{"compound": "Ag₃SbO₄", "space_group": "P4̄3n", "method": "SevenNet-l3i5 (machine-learned potential)", "remark": "without LO-TO splitting", "highest optical phonon frequency at Γ [cm-1]": 608}
{"compound": "HfCoNiSi2", "space_group": "I-4m2", "method": "SevenNet-0 (machine-learned potential)", "remark": "without LO-TO splitting", "highest optical phonon frequency at Γ [cm-1]": 490}
{"compound": "In4PAsSb2", "space_group": "P3m1", "method": "r²SCAN", "remark": "without LO-TO splitting", "highest optical phonon frequency at Γ [cm-1]": 301}
{"compound": "LuBiAl2O6", "space_group": "P4/mmm", "method": "MACE-MPA-0+D3(BJ) (machine-learned potential)", "remark": "without LO-TO splitting", "highest optical phonon frequency at Γ [cm-1]": 789}
{"compound": "Zr₂SnCGe₂", "space_group": "P3m1", "method": "LDA", "remark": "without LO-TO splitting", "highest optical phonon frequency at Γ [cm-1]": 611}
{"compound": "PtTiS₄", "space_group": "P2/m", "system": "at 3 GPa", "method": "PBE+D3(BJ)", "remark": "without LO-TO splitting", "highest optical phonon frequency at Γ [cm-1]": 356}
{"compound": "InGa3Se4", "space_group": "P3m1", "method": "PBE+D3(BJ)", "remark": "without LO-TO splitting", "highest optical phonon frequency at Γ [cm-1]": 296}
{"compound": "PbAlSiH", "space_group": "P3m1", "method": "optB88-vdW", "remark": "without LO-TO splitting", "highest optical phonon frequency at Γ [cm-1]": 1349}